Calculated properties

formula; symmetry; case; method; result; lab value
CaZnOS; P63mc; -; r²SCAN+rVV10; E_form -2.12 eV/atom; -
Na2Pd3Pb4; R-3m; -; r2SCAN; net spin moment 0.00 μB per atom; -
LaAuOSe; Cmme; -; r2SCAN; E_form -2.17 eV/atom; -
ordered Ge0.5Si0.5F4; P-43m; -; r²SCAN+D4; density 2.78 g/cm^3; -
NiMnF6; Fm-3m; -; HSE06; E_form -2.44 eV/atom; -
Ca3Ni5O12; R3; -; r2SCAN; atomic volume 10.6 Å³/atom; -
LiCo2O3; C2/m; -; HSE06; net spin moment 0.00 μB per atom; -
cubic Laves phase LaOs2; -; -; r2SCAN; "density 14.98 g/cm^3; formation energy ΔEcp relative to the most competing phases 87 meV/atom; cohesive energy (E_coh) 6.75 eV/atom; electronic density of states at the Fermi level N(EF) 1.07 per eV per atom"; -
orthorhombic LiO2; -; -; r2SCAN; "highest magnetic moment on any atom 0.27 Bohr magnetons; Js 0.00 T; energy of the lowest non-ferromagnetic order relative to the ferromagnetic state -19 meV per magnetic atom"; -
RbVWBr6; P21/m; -; r²SCAN+U+rVV10; atomic volume 31.4 Å³/atom; -
CrReO5; C2/c; -; r²SCAN+rVV10; atomic volume 13.7 Å³/atom; -
ZrO2; C2/m; -; r2SCAN; "density 4.59 g/cm^3; formation energy ΔEcp relative to the most competing phases 91 meV/atom; cohesive energy (E_coh) 7.44 eV/atom"; "ZrO2 (monoclinic, P21/c): cohesive energy = 7.63 eV per atom (atomization enthalpy at 298 K, thermochemical cycle); ZrO2 (phase not stated): density = 5.8 g/cm³ (ceramic, 298 K)"
LiSnF3; Cmc21; -; HSE06+D3; net spin moment 0.00 μB per atom; -
Pb(OH)2; Pna21; gap: HSE06, wavelength: 589, thickness: 500; r²SCAN+rVV10 with independent particles and HSE06's gap, at 589 nm; "refractive index n at 589 nm (below the direct band gap) 2.04; birefringence at 589 nm (if below the direct band gap) 0.025"; -
Mn2FeMoO6; P1; -; r²SCAN+U; net spin moment 0.60 μB per atom; -
ZrFe2Si2; I4/mmm; -; r2SCAN; net spin moment 0.00 μB per atom; -
Cs2NaCoCl6; Fm-3m; -; PBE; theoretical energy band gap 0.89 eV; -
GdPt4In; F-43m; -; r2SCAN; K0 176 GPa; -
TlLuF6; P-6; -; r2SCAN; "theoretical hydrostatic band-gap deformation potential (∂Eg/∂ ln V) -1.91 eV; bandgap shift per unit pressure 24.1 meV per GPa; theoretical dE_g^dir/d ln V -1.69 eV"; -
BaMg2Ga2N4; P4/m; -; r2SCAN; net spin moment 0.00 μB per atom; -
NaTa3O8; I-4; -; HSE06; theoretical energy band gap 4.47 eV; -
Sr2Ca2Mn3O9; Imm2; -; r2SCAN; atomic volume 12.3 Å³/atom; -
PbNiO3; R3c; start: HSE06; G₀W₀@HSE06; "HSE06+G0W0 band gap 1.37 eV; minimum spin-conserving direct band gap (HSE06+G0W0) 1.46 eV; exchange splitting of the conduction band minimum from G0W0 on top of HSE06 0.00 eV; valence band edge spin splitting (HSE06+G0W0) 0.00 eV"; -
Tl2MgBr4; I4/mmm; -; r²SCAN+rVV10; atomic volume 31.7 Å³/atom; -
Tl3TaS4; I-43m; -; DD-r²SCANH with spin-orbit coupling; theoretical energy band gap 3.02 eV; optical gap = 2.6 eV (optical transmittance edge)
RbMnCoH6; Imma; double counting: fixed, kelvin: 600; PBEsol+DMFT at 600 K with a fixed double counting; relative DMFT spectral weight of the magnetic ions at the poorer gap edge (taken as 0 for no gap or a gap set by a wide band) 0.0 %; -
Co3Ti2O8; Imm2; -; r²SCAN+rVV10; E_form -2.18 eV/atom; -
KMnCl3; Pnma; -; r²SCAN+U+rVV10; "density 2.79 g/cm^3; formation energy ΔEcp relative to the most competing phases -28 meV/atom"; KMnCl3 (tetragonal perovskite): density = 2.67 g/cm³ (flotation in toluene)
Eu2Pd6P3; P-62m; -; r²SCAN+rVV10; atomic volume 17.4 Å³/atom; -
VTcBr2Cl4; C2; -; r²SCAN+U+rVV10; E_form -1.11 eV/atom; -
BaPt4Se6; C2/m; -; r2SCAN; atomic volume 24.8 Å³/atom; -
hexagonal Mg2Ni; P6222; spin polarisation off; r2SCAN; "density 3.55 g/cm^3; cohesive energy (E_coh) 2.81 eV/atom; electronic density of states at the Fermi level N(EF) 0.47 per eV per atom"; Mg2Ni (Mg2Ni type, P6222): density = 3.46 g/cm³